{"compound": "TaPd6Te", "space_group": "P4/mmm", "system": "neutral Pd-on-Te antisite, 32-atom cell", "method": "MS0", "DOS within ~0.4 eV of EF [states/eV per atom]": 0.501}